DFT results

TiAg₂In (space group Fm3̄m, #225) | r2SCAN meta-GGA | E_f: -0.01 eV/atom
Sc5Au (space group C2/m) | PET-MAD-S 1.6 (machine-learned potential) (remark: without LO-TO splitting) | top zone-centre optical mode: 239 cm^-1
TiMoCu (space group P4/nmm, #129) | DFT-LDA | density of states N(E) averaged over approximately EF ± 0.2 eV: 0.543 states/eV per atom
Sr₂BaPbTe₄ (space group P2/m, #10) | DFT (PBEsol) (remark: without LO-TO splitting) | top zone-centre optical mode: 137 cm^-1
RaAlO₆I (space group P312, #149) | DFT (PBEsol) | compression modulus: 97 GPa
Cd₄Hg₂Se₂TeS₃ (space group C2, #5) | DFT (PBEsol) (remark: doubtful: it relaxed to a cell whose proportions differ from the given one's by over 8%) | maximum zone-centre phonon frequency ω_max of the modelled cell: 269.2 cm^-1 | excess enthalpy over a mechanical mixture of Imm2 Cd₂HgSeTe₂ and Imm2 Cd₂HgSeS₂: 17.01 meV atom⁻¹
ordered Al₀.₅Ga₀.₅Te (space group P4/mmm, #123) | DFT-LDA | density of states N(E) averaged over approximately EF ± 0.4 eV: 0.350 states/eV per atom | maximum zone-centre phonon frequency ω_max of the modelled cell: 158.5 cm^-1
CdHg₃SSeTe₂ (space group Amm2, #38) | PET-OMAD-S (machine-learned potential) | V/N: 30.6 Å³/atom
YSc3In2N6 (space group P2/m) | rVV10 | E_f: -1.20 eV/atom
TiAgAl (space group P6₃/mmc, #194) | EAM (force field) (remark: doubtful: it relaxed to a cell whose proportions differ from the given one's by over 8%) | V/N: 18.0 Å³/atom
CdZnIn₄O₈ (space group F4̄3m, #216) | r2SCAN meta-GGA (remark: without LO-TO splitting) | top zone-centre optical mode: 632 cm^-1
FeAlGe (space group P4/nmm), +4.5% shear strain between [110] and [001] | r2SCAN meta-GGA | density of states N(E) averaged over approximately EF ± 0.2 eV: 0.514 states/eV per atom | E(ε) − E(0): 6.484 meV atom⁻¹ | τ_shear: 3.286 GPa
NbFeP (space group F4̄3m, #216) | PET-OMat-S+D3(BJ) (machine-learned potential) | modulus of rigidity (Hill average): 112.8 GPa | VRH-averaged elastic modulus E: 287.3 GPa | C11: 372.1 GPa | C12: 131.4 GPa | C44: 108.0 GPa | Voigt-Reuss-Hill Poisson ratio ν_VRH: 0.274
CuAgAl₂C₂O₂Cl₈ (space group P1, #1) | optB88-vdW (remark: doubtful: it includes the strain energy of another functional's geometry) | E_f: -1.24 eV/atom
W₂S₃O₃ (space group C2/m, #12) | HSE06 hybrid DFT (remark: doubtful: it relaxed to a cell whose proportions differ from the given one's by over 8%) | calculated electronic band gap: 0.23 eV
NiAgAl₄ (space group P4/mmm, #123) | r2SCAN meta-GGA | density ρ: 4.546 g/cm³ | avg. NN distance rNN: 2.467 Å | cell parameter a: 4.050 Å | unit cell dimension c: 6.112 Å | average Al-site bond length (9 nearest neighbors): 2.701 Å